{"compound": "GaAl7N8", "space_group": "Cm", "system": "lead-for-aluminum substitution (PbAl), ordered alloy, Wyckoff position 2a, coordinated by 4 N at an average distance of 1.90 Å", "method": "HSE06", "remark": "a charge may not be stable; this method missed its lab check on levels", "zero phonon line (hole capture at charge 0) [eV]": 3.38, "relaxation energy (hole capture at charge 0) [eV]": 0.87, "mean phonon energy (hole capture at charge 0) [meV]": 74, "lower bound on the Huang Rhys factor (hole capture at charge 0)": 11.8, "classical barrier to nonradiative capture (hole capture at charge 0) [eV]": 1.80, "emission peak if radiative (hole capture at charge 0) [eV]": 2.51}
{"compound": "am-In2O3", "system": "In atom (bonded to 5 O; to 6 O without the defect; 2.47 Å from the defect) at an O vacancy holding one H (charge +1; as H on metal; the missing O was bonded to 4 In; nearest metals In at 2.3 Å, In at 2.4 Å, In at 2.5 Å, In at 2.6 Å and In at 3.5 Å)", "method": "LAK on r²SCAN geometries", "remark": "such values missed their lab check, which had only other elements; a learned potential made the glass", "quadrupole coupling C_Q of ¹¹⁵In [MHz]": 262}
{"compound": "SiCl adsorbed on (112)-oriented, Si-terminated tetragonal WSi2 after predeposition of 14.5 Si atoms per nm²", "system": "1.24 nm² of surface per periodic cell", "method": "optB88-vdW//rev-vdW-DF2", "remark": "the same calculation in rev-vdW-DF2 missed its lab check on clean surfaces; the surface itself rearranges; the layer rearranges into a lower form than its reference; the search may have missed a lower arrangement of the layer", "formation energy (against SiH4(g), HCl(g) and H2(g)) [eV]": -1.56, "change in adsorption energy from the clean surface (positive if weaker) [eV]": -0.48}
{"compound": "InAlP2(P-4m2):Te_P 1.56%, 3.4×10²⁰ cm⁻³", "system": "chemically ordered alloy, periodic neutral impurities, r2SCAN lattice of the undoped host, spin-orbit coupling neglected", "method": "r2SCAN", "remark": "not checked against measurements", "number of free electrons per dopant": 1}
{"compound": "HF-mediated Si–O bond scission in the SiO2 model cluster SiF3-OSiH3 in water", "system": "no further explicit solvent waters, etchant at 1 M, associative pathway", "method": "r²SCAN-D4/SMD//B3LYP-D4", "remark": "this method missed its lab check; the change with temperature is unreliable", "log10 of the Eyring rate per bond in s⁻¹ (80 °C, 1 mol/L of etchant)": -1.8}
{"compound": "elementary step SiClCH3* → CH3* + SiCl* on Ti5Si3(0001) with mixed Si/Ti termination", "method": "r²SCAN+rVV10//rev-vdW-DF2", "remark": "not checked against measurements; run without spin, with rev-vdW-DF2's change with spin added; the program warned about an electronic state", "reaction energy (each species adsorbed separately) [eV]": -0.16}
{"compound": "CpH(ads) → Cp(ads) + H(ads) on Ir(100)", "method": "r²SCAN+rVV10//rev-vdW-DF2", "remark": "not checked against measurements", "reaction energy (each species adsorbed separately) [eV]": -0.85}
{"compound": "a 3-atom Pd cluster on monolayer MoTe2", "system": "lowest flat-lying form", "method": "r²SCAN+rVV10", "shortest Pd-Pd distance within the cluster [Å]": 2.91, "shortest distance to a surface Te atom [Å]": 2.51, "net Bader charge on the cluster [e]": -0.47, "net Hirshfeld spin moment on the cluster [μB]": 0.0, "adhesion energy against the free cluster frozen in this shape (positive if bound) [eV]": 5.80}
{"compound": "monoclinic HfO2", "space_group": "P21/c", "system": "Ti on Hf's site next to interstitial N, charge 0, spin 1/2, about C1 symmetry, nucleus: O with 1 Ti at 2.04 Å and 2 Hf at 2.04 Å, 2.61 Å from the atom with the most spin", "method": "HSE06", "remark": "this charge is never the stable one; the sign means little, as η is near 1", "quadrupole coupling eQVzz/h of ¹⁷O [MHz]": -1.38, "field-gradient asymmetry η": 0.94}
{"compound": "2H-MoS2 (P63/mmc) with O on 1% of the S sites (3.7×10²⁰ cm⁻³)", "system": "bulk layered crystal, periodic array of neutral dopants, at the undoped r2SCAN+rVV10 lattice, no spin-orbit coupling", "method": "TASK on r²SCAN+rVV10 geometries", "remark": "not checked against measurements", "number of free carriers per dopant in the host's bands": 0.00}
{"compound": "TS(RhH(CO)3 + SiHCl3 → RhH2(SiCl3)(CO)3, gas-phase oxidative addition)", "system": "on the S = 0 spin surface", "method": "ωB97X-D3(BJ)", "Si-H distance (breaking bond) [Å]": 1.50, "Si-H Mayer bond order (breaking bond)": 0.78, "Rh-Si distance (forming bond) [Å]": 3.03, "Rh-Si Mayer bond order (forming bond)": 0.16, "Rh-H distance (forming bond) [Å]": 1.89, "Rh-H Mayer bond order (forming bond)": 0.19}
{"compound": "phosphorus on the silicon site near the Si4O5N2/silicon(001) interface", "system": "3.5 Å on the silicon side of interface no. 1", "method": "HSE06", "remark": "one site in one model; shallow levels aren't counted", "stable charge across the gap of Si [e]": 1}
{"compound": "Ta4N3", "space_group": "I4/mmm", "system": "gallium-for-tantalum substitution (GaTa), ordered-vacancy NaCl-type structure, most stable of the symmetry-inequivalent sites", "method": "r2SCAN", "Bader charge of Ga [e]": 0.03, "magnetic moment of Ga [μB]": 0, "relaxation volume [Å³]": 3.2, "shortest Ga-Ta distance [Å]": 2.51, "shortest Ga-N distance [Å]": 2.54}
{"compound": "a free-standing (101) film of 6 cation layers cut from tetragonal (P42/nmc) Hf0.5Zr0.5O2", "system": "indexed on a 3.6 × 3.6 × 5.2 Å cell, Hf and Zr in alternate planes, bare, doped with 2 Sm for Hf and 1 O vacancy per 45 Å² cell, dopants in the second cation layer", "method": "PBEsol on r²SCAN+rVV10 geometries", "remark": "the same calculation in r2SCAN+rVV10 missed its lab check; the doped film is only metastable with the dopants in the middle; includes a rearrangement of a face with the dopants in the middle", "segregation energy from the film's middle (negative if favorable) [eV per Sm]": -0.482}
{"compound": "an isolated pair of neutral Lu atoms", "system": "lowest electronic state found, relative to the separate atoms", "method": "scalar-relativistic LDA", "remark": "not checked against measurements", "interaction energy (2.6 Å apart) [eV]": -1.596}
{"compound": "amorphous-phase InGaZnO4 with a clean, unfunctionalized surface", "system": "etch step Cl2(g) → Cl (on 1 O) + Cl (on 1 Zn) (Cl2 breaking its Cl-Cl bond), computational cell spanning 1.16 nm² in the surface plane", "method": "r²SCAN+rVV10", "remark": "one patch of a glass that a learned potential made; the molecule's bond ends only stretched, and its full parting wasn't followed", "zero-point correction to the reaction energy (from the separated reactants to the product) [eV]": 0.03}
{"compound": "surface obtained by adding 10.2 Cl atoms per nm² to pristine Si(100) with tilted dimers in p(2×2) order", "system": "one impact of a neutral 25 eV Xe atom, 0° incidence (along the normal), aimed 0.1 Å from the top Si atom, passing an Cl 1.0 Å above the top at 1.85 Å and an Si at the top at 0.10 Å, slab temperature 0 K", "method": "r²SCAN molecular dynamics", "remark": "not checked against measurements; one trajectory, not a mean", "kinetic energy of the reflected Xe [eV]": 1.44, "share of its energy that the reflected Xe keeps [%]": 5.7, "exit angle of the reflected Xe (from the normal) [degrees]": 17, "scattering angle of the reflected Xe (from its incident direction) [degrees]": 163}
{"compound": "sixfold-coordinated site on the α-AlF3 (01-12) surface", "system": "reaction Al(N2H4)* + 3 F* → Al vacancy + AlF3(N2H4)(g) at a top Al atom (originally bonded to 6 F), simulation cell with a 1.92 nm² cross-section parallel to the surface", "method": "HSE06-D3(BJ)//r²SCAN+rVV10", "remark": "not checked against measurements; a state may be metastable", "desorption energy of the etch product [eV]": 5.93}
{"compound": "second transition state of W-O bond rupture in the wet etching of WO3 by aqueous HF2⁻ (cluster model WO2(OH)-OWO2OH)", "system": "6 further explicit waters, etchant at 1 mol/L, a path on which the metal first binds the new group; at this point: W-F forms and H transfer", "method": "ωB97M-V/SMD//B3LYP-D4", "W-O Wiberg bond order (bond to the leaving group)": 0.79, "intrinsic atomic orbital charge on the central W [e]": 2.10, "intrinsic atomic orbital charge on the leaving O [e]": -0.82, "W-F Wiberg bond order (forming bond)": 0.05}
{"compound": "α-cristobalite SiO2(101) with 4.9 single silanols per nm²", "system": "C atom (in C12H31AlN3; bonded to 3 H and C; 1.6 Å above the adsorbate-free surface's top heavy atom; one of 3 alike) of reacted Al(NEt2)3 (turned into C12H31AlN3 (with H from the slab, on O)), coverage 0.61 per nm²", "method": "HSE06 ΔSCF on r²SCAN+rVV10 geometries", "remark": "not checked against measurements; other products may be lower", "core-level C 1s binding-energy shift (relative to C bonded to 3 H and C in gaseous Al(NEt2)3) [eV]": -0.09}
{"compound": "WF6 adsorbed on graphite(0001)", "system": "coverage 0.77 per nm², intact", "method": "r²SCAN+rVV10", "shortest nonbonded distance from adsorbate W to surface C [Å]": 4.00, "largest change in W-F bond length on adsorption [Å]": 0.015}
{"compound": "bare GaN(10-10)", "system": "band of the antisymmetric Ga-N stretch of N bonded to three Ga and Hf (mixed with the symmetric Hf-N stretch of N bonded to three Ga and Hf; the highest in wavenumber of 3 such; one mode per cell) at the reacting site after the step HfCl4 → HfCl3* + Cl*, cell covering 1.0 square nanometres", "method": "PBEsol", "remark": "the product may have lower forms", "harmonic wavenumber [cm-1]": 689}
{"compound": "the aqueous cleavage of the Si-Si bond of Si(SiH3)F2-SiH3 (a cluster model of silicon) by water", "system": "4 further explicit waters, in pure water, associative path", "method": "r²SCAN-D4/SMD//B3LYP-D4", "remark": "this method missed its lab check", "Gibbs energy of the reactant complex relative to the separated reactants (25 °C) [kJ/mol]": 23.9, "Gibbs energy of the first transition state relative to the separated reactants (Si-O forms and H transfer, 25 °C) [kJ/mol]": 32.2, "Gibbs energy of the intermediate relative to the separated reactants (adduct, 25 °C) [kJ/mol]": 18.3, "Gibbs energy of the second transition state relative to the separated reactants (Si-Si breaks and H transfer, 25 °C) [kJ/mol]": 68.7, "Gibbs energy of the product complex relative to the separated reactants (25 °C) [kJ/mol]": -100.3}
{"compound": "splitting of an adsorbed O2 molecule into 2 O adatoms on O-precovered Rh(211), initial O coverage 7.5 nm⁻²", "system": "1.07 nm² of surface per periodic cell", "method": "optB88-vdW//rev-vdW-DF2", "remark": "the same calculation in rev-vdW-DF2 missed its lab check on clean surfaces' barriers; the layer rearranges into a higher form than its reference, and a lower one may exist; no saddle, as the path falls straight to the products", "energy of the proposed path's top above the separately adsorbed products [eV]": 1.43}